| Compound | Space group | Case | Theory | Result |
|---|---|---|---|---|
| Pt3NiS8 | R-3m | - | PBEsol+DMFT | calculated electronic band gap 0.28 eV |
| UFe₂Si₂ | I4/mmm, No. 139 | Mn atom occupying a Fe lattice site, 1 in 10 | PBEsol | electronic DOS in a window of about ±0.4 eV centered on the Fermi energy 1.274 states/eV per atom; spin polarization around the Fermi energy 23.78 %; total spin moment ms of the cell 2.916 Bohr magnetons; maximum local spin moment 0.845 Bohr magnetons |
| Al₃PAs₂(10-10) surface | P6₃mc, No. 186 | 3.4 Å film | HSEsol | ionization energy 6.22 eV |
| Fe₉Ge(0 1 0) surface | C2/m, No. 12 | 4.0 Å film | r²SCAN | mean nearest-neighbor separation 2.426 Å; film thickness (nucleus to nucleus) 2.927 Å; minimum nearest-neighbour distance 2.405 Å |
| NbMo2SSe5 | Cm | sheet, 1 layer | r2SCAN+D3(BJ) | mean nearest-neighbor separation 2.493 Å; distance between the outermost atomic planes 3.383 Å; unit cell dimension a 3.353 Å; cell length b 17.39 Å |
| Pb₂SeTe(1 0 0) surface | I4₁/amd, No. 141 | 6.3 Å film | r²SCAN | ionization energy 4.61 eV |
| RhGa₄(0 0 1) surface | P-42₁c, No. 114 | 9.7 Å film | HSE06 | calculated electronic band gap 0.00 eV |
| Sr₆HfO₈ | Fm-3m, No. 225 | - | r²SCAN | calculated width of the largest electronic gap close to EF 4.182 eV; calculated occupied-unoccupied gap 4.182 eV |